DFT results

With PET-OMat-S+D3(BJ) (machine-learned potential), we obtain for a freestanding sheet of ordered Al0.75Ga0.25Te a mixing energy relative to isostructural AlTe and GaTe sheets of -10.52 meV/atom.